DFT results

compound; space group; functional; effective mass of electrons [mₑ]
SrZrO3; R3m; r²SCAN+rVV10; 0.73